DFT results

Compound	Symmetry	Method	ε_s
BiLaBa2O6	R-3	DFT (PBEsol)	29.3
LiZrRuSb	F-43m	DFT (PBEsol)	33.6